First-principles data

At the DFT-HSE06 level, neutral Nb on the Ir site in IrNb8 (Fmmm) (36-site supercell, μ_Nb at the Nb-rich limit) (remark: doubtful: it includes the strain energy of another functional's geometry) shows a formation energy E_f of -0.1 eV.
According to MACE-MPA-0+D3(BJ) (machine-learned potential), a neutral N vacancy defect in InTiHf2N (P4/mmm) (30-atom cell, μi = μi(pure element)) has a formation energy E_f of 4.3 eV.
At the HISS level, the In2BaTe4(1 0 0) surface (I422) (t_film = 4.2 Å) shows an E_vac − E_CBM of 3.4 eV.
At the PBEsol+DMFT level, Sc on the Hf site in Fe5Hf (F-43m) (sublattice concentration 1/4) shows a largest long-lived d-shell local moment in the paramagnetic state of 2.344 μB and a largest equal-time local magnetic moment of any d shell of 2.661 μB.
According to r2SCAN+rVV10, CoRuMg2Sb2 (C2/c) has an average DOS within approximately ±0.4 eV of the Fermi level of 0.499 states/eV per atom, a spin polarisation near the Fermi level of 2.59 % and a highest spin moment of any atom of 0.917 μB.
According to DFT-PBEsol, a neutral S self-interstitial in AlCdLa3S7 (P6_3) (24-atom cell, μi = μi(pure element)) has a formation energy E_f of 1.2 eV.
At the r2SCAN+rVV10 level, the Al4GaP2Sb3(0 1 0) surface (Cm) (t_film = 4.2 Å) shows an IP of 5.5 eV.
According to DFT-r2SCAN, neutral Cr on the Ga site in Ga4Cr (Im-3m) (cell size N_atoms = 25) (remark: doubtful) has an average DOS within approximately ±0.4 eV of the Fermi level of 0.268 states/eV per atom, a spin polarisation near the Fermi level of 32.42 %, a total spin magnetic moment of the cell of 3.054 μB and a highest spin moment of any atom of 3.427 μB.
At the DFT-PBEsol level, PtBaO3 (C2/m) shows a Hill shear modulus of 32.63 GPa, a Young's modulus (Voigt–Reuss–Hill average) of 86.63 GPa, a Poisson's ratio (Voigt–Reuss–Hill average) of 0.328, a longitudinal sound speed in the polycrystalline material of 3.896 km/s, an aggregate shear-wave velocity VS of 1.973 km/s and a Debye temperature from elastic constants of 266.6 K.
At the DFT-r2SCAN level, S on the Se site in Sc4Sb3Se (Pmm2) (sublattice concentration 1/4) shows an a of 4.077 Å, a unit-cell edge length b of 6.811 Å, a cell length c of 7.085 Å, an average of the 6 shortest interatomic distances from the doping site of 2.819 Å and a ΔV/V (per-atom volumes) of -0.643 %.
At the PET-OMat-S (machine-learned potential) level, BaGa3 (P63/mmc) shows a formation energy from the elements of -0.4 eV atom⁻¹.
At the MACE-MPA-0 (machine-learned potential) level, Fe3W2Si (P6_3/mmc) shows a lowest optical phonon frequency at Γ (imaginary shown as negative) of 81.68 1/cm.
According to r2SCAN+rVV10, a neutral Na-on-Mn antisite in Na2MnSnSe4 (P-4) (32-atom cell, from the pure elements) (remark: doubtful: it includes the strain energy of another functional's geometry) has a formation energy E_f of 0.5 eV.
At the rev-vdW-DF2 level, CuSr2 (Pnma) shows an average DOS within approximately ±0.4 eV of the Fermi level of 0.814 states/eV per atom.
According to MS-PBEl, AgSr2LiO4 (P4/mmm) has a calculated max. energy gap near EF of 1.202 eV and a calculated energy gap between occupied and unoccupied states of 1.202 eV.
According to SG4, In5NAs3Sb (R3m) has a calculated bandgap of 0.0 eV.
At the DFT-PBEsol level, a film with its surfaces parallel to the (110) planes of PtZr2Mg (thickness of about 12 Å, with substitution of the outermost Mg by Cd) shows a calculated bandgap of 0.0 eV.
At the DFT-r2SCAN level, Bi substituting for Sc (8-fold site) in Sc5Si3 (P63/mcm) (3.33% Bi) shows an average DOS within approximately ±0.4 eV of the Fermi level of 0.612 states/eV per atom.
At the DFT-r2SCAN level, Sb on the C site in AcCN2F (P2_1/m) (sublattice concentration 1/6) shows a substitution energy E_sub of 5.0 eV.
According to DFT (LDA), Pt3MnO8 (R-3m) (remark: not the ground state) has a volume of 11 Å³/atom.
According to DFT-r2SCAN, a neutral Ti vacancy defect (site 5 of 5) in Nb2Ti5C6N (P1) (cell size N_atoms = 28) has an average DOS within approximately ±0.4 eV of the Fermi level of 0.224 states/eV per atom.
According to TM, a neutral Au vacancy (5-fold site) in Ba2Au3Sn4Ge (P-4m2) (30-atom cell) has an average DOS within approximately ±0.4 eV of the Fermi level of 0.415 states/eV per atom.
According to BEEF-vdW, a film with its surfaces parallel to the (11-20) planes of RhTiGe (≈9-Å-thick layer with the outermost Rh substituted by Ir, indices in the ordered crystal's lattice basis) has a calculated bandgap of 0.0 eV.
According to DFT-r2SCAN, K on the La site in infinite-layer NiLaO2 (sublattice concentration 1/8) (remark: doubtful) has a spin polarisation near the Fermi level of 14.00 %.
According to DFT-r2SCAN, the (100) surface of Sc3AsTe (P21/m) (19.2 Å film) has a calculated bandgap of 0.0 eV.
According to DFT-PBEsol, HfNb2Ir9 (P-3m1) has a K0 of 333 GPa.
According to DFT (LDA), O on the N site (next to 3 In, 1 Sc and 2 Y) in InScYN3 (P2/m) (sublattice concentration 1/12) (remark: doubtful: it includes the strain energy of another functional's geometry) has a substitution energy E_sub of -2.6 eV.
At the DFT-HSE06 level, K4PdAs2 (R-3m) shows an average DOS within approximately ±0.2 eV of the Fermi level of 0.263 states/eV per atom.
According to DFT-HSE06, the AlCu2Co(0 1 0) surface (C2/m) (t_film = 6.7 Å) has a calculated bandgap of 0.0 eV.
According to PET-OMat-S (machine-learned potential), the Bi2CoTi4(1 0 1) surface (I4/mcm) (t_film = 4.4 Å) has a surface energy γ of 1.3 J/m2.
According to r2SCAN+D3(BJ)-ATM, the β-LaS2(1 0 0) surface (t_film = 8.0 Å) has an IP of 6.1 eV.
At the DFT-r2SCAN level, the PdRuYLa(1 1 0) surface (F-43m) (t_film = 7.4 Å) shows a surface energy γ of 1.1 J/m2.